DFT results

optB88-vdW//rev-vdW-DF2 predicts that bond cleavage in (CH3)3CNH2* to yield (CH3)3CNH* and H* on Mo(110) with an acetylacetonate adlayer of 2.3 ligands nm⁻² (1.75 nm² cell, acac: acetylacetonate) (remark: the same calculation in rev-vdW-DF2 missed its lab check on clean surfaces' barriers; the layer has a lower arrangement that the search missed; the barrier may be too high, as the path starts above the reactants' lowest state; the clean surface's cell may differ in width) has a transition-state energy relative to that on the clean surface, both referenced to the gas phase of 0.84 eV. rev-vdW-DF2 gives the surface step Cu(dmap)2* → Cu(CH3N(CH3)CH2CH(CH2)O)(dmap)* + H* on the Al-terminated θ-CuAl2(001) surface with a precoverage of 2.7 CH3CH(CH2)CH3 per nm² (1.83 nm² cell, dmap: 1-dimethylamino-2-propoxide) (remark: this method missed its lab check on clean surfaces' barriers; the surface itself rearranges; the layer rearranges into a higher form than its reference, and a lower one may exist; the search may have missed a lower arrangement of the layer; it binds differently on the clean surface) a transition-state energy relative to that on the clean surface, both referenced to the gas phase of 0.69 eV. RPBE//rev-vdW-DF2 gives bond cleavage in CH3OH* to yield CH3O* and H* on Ru(0001) with an acetylacetonate adlayer of 2.5 ligands nm⁻² (1.59 nm² cell, acac: acetylacetonate) (remark: the clean surface's cell may differ in width) a transition-state energy relative to that on the clean surface, both referenced to the gas phase of 0.96 eV. rev-vdW-DF2 predicts that the reaction RhCp(CO)2* + O* → RhCp(CO)* + CO2* on Rh(211) precovered with 7.9 O per nm² (in-plane cell area 1.78 nm²) (remark: this method missed its lab check on clean surfaces' barriers; the layer rearranges into a higher form than its reference, and a lower one may exist; the clean surface's value is doubtful; the barrier may be too low, as DFT didn't follow the whole path; the clean surface was searched harder than the layer; the clean surface's cell may differ in width) has a transition-state energy relative to that on the clean surface, both referenced to the gas phase of 3.40 eV. optB88-vdW//rev-vdW-DF2 gives the reaction Ir(EtCp)(cod)* + O* → Ir(cyclo[CCH2CH2CHCHCH2CH2CH])(EtCp)* + OH* on Ir(211) precovered with 7.7 O per nm² (1.82 nm² cell, cod: 1,5-cyclooctadiene) (remark: the same calculation in rev-vdW-DF2 missed its lab check on clean surfaces' barriers; the clean surface was searched harder than the layer; it binds differently on the clean surface; the clean surface's cell may differ in width) a transition-state energy relative to that on the clean surface, both referenced to the gas phase of 3.27 eV. rev-vdW-DF2 predicts that the reaction SiH3CH3* → SiH2CH3* + H* on Si-terminated tetragonal WSi2(112) precovered with 4.8 CH3 per nm² (in-plane cell area 1.24 nm²) (remark: this method missed its lab check on clean surfaces' barriers; the surface itself rearranges; the layer rearranges into a higher form than its reference, and a lower one may exist; the barrier may be too low, as DFT didn't follow the whole path; DFT didn't follow the whole path; it binds differently on the clean surface) has a transition-state energy relative to that on the clean surface, both referenced to the gas phase of 0.62 eV. r²SCAN+rVV10//rev-vdW-DF2 predicts that dissociation of adsorbed OH into H and O on the mixed Ni/Si-terminated (111) surface of NiSi at a precoverage of 13.0 O per nm² (in-plane cell area 1.16 nm²) (remark: the same calculation in rev-vdW-DF2 missed its lab check on clean surfaces' barriers; the layer has a lower arrangement that the search missed; the surface itself rearranges; the layer rearranges into a lower form than its reference; may include a further rebuilding of the surface) has a transition-state energy relative to that on the clean surface, both referenced to the gas phase of -0.32 eV. RPBE//rev-vdW-DF2 predicts that the splitting of adsorbed MoCl5 into adsorbed MoCl4 and one Cl adatom on the Si-terminated (112) face of tetragonal MoSi2 precovered with chlorine at an areal density of 6.5 atoms/nm² (in-plane cell area 1.24 nm²) (remark: the barrier may be far too high, as the path may not begin at the reactant's lowest pose; the saddle has no imaginary mode on a rigid slab; the surface itself rearranges; the layer rearranges into a higher form than its reference, and a lower one may exist; may include a further rebuilding of the surface; the saddle is mainly another motion than the bond's breaking; it binds differently on the clean surface; further bonds break past the saddle) has a transition-state energy relative to that on the clean surface, both referenced to the gas phase of 5.78 eV. RPBE//rev-vdW-DF2 gives the reaction Ti(N(CH3)2)2Cl2* → Ti(N(CH3)2)2Cl* + Cl* on Si-terminated C54-TiSi2(111) precovered with 7.3 CH3 per nm² (1.36 nm² cell) (remark: the layer has a lower arrangement that the search missed; the surface itself rearranges; counts from the reactant's rearranged layer; the top may be too high, as its layer is in a higher form than the reactant's; may include a further rebuilding of the surface; it binds differently on the clean surface) a transition-state energy relative to that on the clean surface, both referenced to the gas phase of 1.81 eV. r²SCAN+rVV10//rev-vdW-DF2 predicts that the reaction Si3H8* → SiH3SiHSiH3* + H* on Ru/Si-terminated CsCl-type RuSi(110) precovered with 7.2 Cl per nm² (0.97 nm² cell) (remark: the same calculation in rev-vdW-DF2 missed its lab check on clean surfaces' barriers; the barrier may be too high, as the path starts above the reactants' lowest state; the surface itself rearranges; the clean surface was searched harder than the layer) has a transition-state energy relative to that on the clean surface, both referenced to the gas phase of 2.39 eV.